Simulation summary

Q: What does r2SCAN give for Bi2ScO6 (space group P321, No. 150)?
A: The atomic volume is 13.4 Å^3/atom.

Q: What does HSE06 with r²SCAN's spin-orbit shift give for 1L-CdI2/1L-HfSeS?
A: The calculated energy gap of HfSeS is 1.41 eV and the calculated energy gap of CdI2 is 3.12 eV.

Task: estimate the r²SCAN+rVV10 with HSE06 band edges result for a HfN (100) contact to 1L-phosphorene (remark: this method failed a lab check: a barrier's change between two contacts, against spectra).
Answer: φBn 0.150 eV and φBp 1.37 eV

Q: What does HSE06 with r²SCAN's spin-orbit shift give for 1L-PtSe2/1L-MoSTe?
A: The calculated energy gap of MoSTe is 1.49 eV and the calculated energy gap of PtSe2 is 1.74 eV.

Q: What does r2SCAN give for Y3Rh2Cu (space group P-3m1, No. 164)?
A: The magnetization M is 0.00 μ_B/atom.

Q: What does r²SCAN+rVV10 with HSE06 band edges give for Ru (10-10) [P63/mmc] on top of ZnCN2 (110) [I-42d], coincidence cell 2 (remark: this method failed a lab check: a barrier's change between two metals on one substrate)?
A: The φBn is 2.40 eV and the φBp is 2.52 eV.

Q: What does r²SCAN+rVV10 with HSE06 band edges give for P-3m1 Ge2Sb2Te5(0001) on P21 HfZrO4(001) [ferroelectric hafnia (100)]?
A: The ΔEv (Ge2Sb2Te5 relative to HfZrO4) is 3.89 eV and the ΔEc (Ge2Sb2Te5 relative to HfZrO4) is -1.50 eV.

Q: What does r²SCAN+rVV10 with HSE06 band edges give for the SiC (110) [F-43m]/ZnGa2O4 (110) [Fd-3m] interface?
A: The ΔEv (SiC relative to ZnGa2O4) is 3.07 eV and the ΔEc (SiC relative to ZnGa2O4) is 0.873 eV.